DFT results

Formula & Symmetry & Case & Theory & Remark & Result \\
\hline
Al6As3SbP2 & Cm, monoclinic & - & GGA-PBEsol & - & lattice constant a 6.962 Å; lattice constant b 12.07 Å; lattice constant c 6.958 Å; density 3.435 g/cm³; mean distance to the nearest neighbour 2.424 Å; β of the conventional cell 109.4 ° \\
(001) K3SbS4 surface & I-43m, cubic & 11.5-Å-thick slab & PW91 & - & ionization energy 5.5 eV \\
(010) NiSi surface & Pmmn, orthorhombic & 11.5-Å-thick slab & GGA-PBEsol & - & surface energy 1.9 J/m2 \\
HfSSe & C2/m, monoclinic & - & GLLB-SC & - & hole mass (harmonic mean over directions) 0.308 m_e \\
(100) AlGaInSb3 surface & Imm2, orthorhombic & 4.4-Å-thick slab & HSE & - & electron affinity 3.7 eV \\
VTiO4 & I-4m2, tetragonal & - & GGA-PBEsol & - & density of states within about 0.4 eV of the Fermi level 0.445 states/eV per atom; spin polarisation near the Fermi level 84.53 %; largest spin moment on one atom 0.908 μB \\
LiC & Immm, orthorhombic & gallium on the carbon site (GaC), 1 out of 16 & GGA-PBE & doubtful & mean distance from the doped site to its nearest neighbour 1.796 Å \\
ordered MoS0.5SeTe0.5 & P3m1, trigonal & neutral missing selenium atom (VSe) (site 2 of 2), 24-atom host supercell, chemical potentials taken from the elemental phases & PBE+D3(BJ) & - & formation energy 3.3 eV \\
(110) zinc-blende Si0.5Ge0.5 surface & - & film thickness: 6.0 Å, termination: H & GGA-PBE & - & electron affinity 3.2 eV \\
Ba2TiMnO6 & P4/mmm & - & GGA-PBE & not the ground state; doubtful: it includes the strain energy of another functional's geometry & formation energy -2.6 eV/atom \\
HfZr2NbN4 & P-6m2 & (11-20) surface, 4.6 Å film & GGA-PBE & doubtful: it includes the strain energy of another functional's geometry & surface energy 2.5 J/m2 \\
MnSbSe2I & C2/m & - & SCAN & - & net magnetic moment 1.0 μB/atom \\